Simulation summary

1. triclinic GaPSSe3 (P1, triclinic), using the GaAsSSe3 cell parameters: r²SCAN (remark: without LO-TO splitting) highest zone-center phonon frequency 498 cm⁻¹
2. tetragonal CuRuLaB2 (I-4m2, tetragonal): PBEsol lowest optical phonon at the zone centre (negative if imaginary) 102.9 cm⁻¹, resistivity from phonons at 300 K (in the basal plane) 31.57 μΩ cm, resistivity from phonons at 300 K (along c) 17.64 μΩ cm, electron-phonon coupling constant λ 0.404, electrons' mean free path at 300 K 5.802 nm
3. trigonal GeSi6C (P3m1, trigonal): PET-OMAD-S (machine-learned potential) formation energy 0.2 eV per atom
4. tetragonal Al2Sr3O6 (I4/mmm, tetragonal), biaxially strained by -0.8% in the (001) plane: rigid-ion Morse (force field) energy relative to the unstrained cell 1.456 meV/atom, mean in-plane stress, positive in tension -2.265 GPa